DFT results

Formula & System & Method & Remark & Core-level Na 1s binding-energy shift (relative to Na on Mg's site at charge -1) [eV] & Initial-state part of the Na 1s shift (relative to Na on Mg's site at charge -1) [eV] & Final-state (screening) part of the Na 1s shift (relative to Na on Mg's site at charge -1) [eV] \\
\hline
B1 MgO & substitutional sodium impurity at the magnesium site complexed with a substitutional gallium impurity at the magnesium site, charge 0, atom: Na with 6 O at 2.20 to 2.22 Å, part of the defect & r2SCAN ΔSCF & such values missed their lab check, which had only other elements & 0.46 & 0.46 & 0.00 \\